delta-Al₃Ni₂, +0.75% [0001]/[11-20] shear strain | MACE-MPA-0 (machine-learned potential) | total energy per atom referenced to zero strain: 0.215 meV atom⁻¹ | shear stress component: 0.661 GPa
CdHg₂ZnTeS₃ (Amm2, No. 38), +4.5% [010]/[001] shear strain | PET-MAD-S 1.6 (machine-learned potential) | total energy per atom referenced to zero strain: 4.501 meV atom⁻¹ | shear stress component: 1.212 GPa
silver tetrachloroaurate (AgAuCl₄) (C2/c, No. 15), -1% isotropic strain within the (001) plane | rVV10 | total energy per atom referenced to zero strain: 0.333 meV atom⁻¹ | mean in-plane normal stress in the tension-positive convention: -0.223 GPa
MgBeGe2P4 (I-4), -2.4% biaxial strain in the (001) plane | DFT-PBEsol | total energy per atom referenced to zero strain: 8.678 meV atom⁻¹ | mean in-plane normal stress in the tension-positive convention: -3.062 GPa
half-Heusler TaIrGe, +2% isotropic strain within the (110) plane | DFT-PBEsol | total energy per atom referenced to zero strain: 14.38 meV atom⁻¹ | mean in-plane normal stress in the tension-positive convention: 6.303 GPa
B2 CoGa (Pm-3m, No. 221), -1% axial strain in the [001] direction | DFT (LDA) | total energy per atom referenced to zero strain: 0.327 meV atom⁻¹ | uniaxial stress (+ tensile, − compressive): -1.176 GPa
rock-salt MgSe (Fm-3m), -0.75% uniaxial strain along [111] | DFT (r2SCAN) | total energy per atom referenced to zero strain: 0.434 meV atom⁻¹ | uniaxial stress (+ tensile, − compressive): -0.887 GPa
Rb₂CuAgZn₂Se₄ (C2/m, No. 12), -1.6% axial strain in the [100] direction | DFT-PBEsol | total energy per atom referenced to zero strain: 0.589 meV atom⁻¹ | uniaxial stress (+ tensile, − compressive): -0.456 GPa
27R-silicon carbide, +1.6% isotropic strain within the (0001) plane | MACE-MPA-0+D3(BJ) (machine-learned potential) | total energy per atom referenced to zero strain: 9.443 meV atom⁻¹ | mean in-plane normal stress in the tension-positive convention: 8.930 GPa
Sr₂AlAsO₆ (Fm-3m, No. 225), [111] axis strained by +2%, remaining dimensions unchanged | DFT (r2SCAN) | total energy per atom referenced to zero strain: 5.374 meV atom⁻¹ | uniaxial stress (+ tensile, − compressive): 7.862 GPa
Mg₂Pb₂SnS₅ (R3m, No. 160), -1.2% axial strain in the [0001] direction | vdW-DF-C09 | total energy per atom referenced to zero strain: 0.778 meV atom⁻¹ | uniaxial stress (+ tensile, − compressive): -0.903 GPa
BaSrO4 (Cmmm), +0.5% biaxial strain in the (100) plane | PBEsol+D3 | total energy per atom referenced to zero strain: 0.451 meV atom⁻¹ | mean in-plane normal stress in the tension-positive convention: 0.938 GPa
magnesium orthosilicate (Mg₂SiO₄) (Cmc2₁, No. 36), (001) biaxial strain, ε∥ = +2.4%, ε⊥ = 0 | DFT-PBEsol | total energy per atom referenced to zero strain: 12.04 meV atom⁻¹ | mean in-plane normal stress in the tension-positive convention: 8.411 GPa
double perovskite MgLa₂GeO₆, +3% axial strain in the [11-20] direction | DFT (r2SCAN) | total energy per atom referenced to zero strain: 7.901 meV atom⁻¹ | uniaxial stress (+ tensile, − compressive): 7.215 GPa
cadmium cyanamide (CdCN₂) (R-3m, No. 166), -1% isotropic strain within the (0001) plane | PET-MAD-S 1.6 (machine-learned potential) | total energy per atom referenced to zero strain: 1.055 meV atom⁻¹ | mean in-plane normal stress in the tension-positive convention: -1.294 GPa
alpha-quartz silica (P3₂21, No. 154), +0.5% axial strain in the [0001] direction | GAM | total energy per atom referenced to zero strain: 0.025 meV atom⁻¹ | uniaxial stress (+ tensile, − compressive): 0.531 GPa
CaPb₂SnTe₄ (P2/m, No. 10), [001] axis strained by +2.4%, remaining dimensions unchanged | optPBE-vdW | total energy per atom referenced to zero strain: 3.934 meV atom⁻¹ | uniaxial stress (+ tensile, − compressive): 1.493 GPa
SrB₂PtO₆ (R-3, No. 148), +3% isotropic strain within the (11-20) plane | DFT (r2SCAN) | total energy per atom referenced to zero strain: 12.67 meV atom⁻¹ | mean in-plane normal stress in the tension-positive convention: 5.747 GPa
TiSi2C3 (P63mc), +3% uniaxial strain along [0001], other dimensions held | DFT (r2SCAN) | total energy per atom referenced to zero strain: 13.15 meV atom⁻¹ | uniaxial stress (+ tensile, − compressive): 12.34 GPa
Rh2O3(II)-type indium oxide, +4.5% isotropic strain within the (001) plane | MACE-MPA-0 (machine-learned potential) | total energy per atom referenced to zero strain: 39.40 meV atom⁻¹ | mean in-plane normal stress in the tension-positive convention: 10.34 GPa
Na2ThAs2 (P-3m1), +1.2% biaxial strain in the (11-20) plane | r2SCAN+SOC | total energy per atom referenced to zero strain: 2.117 meV atom⁻¹ | mean in-plane normal stress in the tension-positive convention: 1.051 GPa
powellite (calcium molybdate), (001) biaxial strain, ε∥ = +2%, ε⊥ = 0 | DFT (r2SCAN) | total energy per atom referenced to zero strain: 6.427 meV atom⁻¹ | mean in-plane normal stress in the tension-positive convention: 3.720 GPa
AuIn₂ (Fm-3m, No. 225), +1.6% axial strain in the [111] direction | AM05 (remark: doubtful) | total energy per atom referenced to zero strain: 0.946 meV atom⁻¹
Cs₂GeCl₅I (I4mm, No. 107), +1.5% isotropic strain within the (110) plane | PET-OMAD-S (machine-learned potential) | total energy per atom referenced to zero strain: 0.713 meV atom⁻¹ | mean in-plane normal stress in the tension-positive convention: 0.234 GPa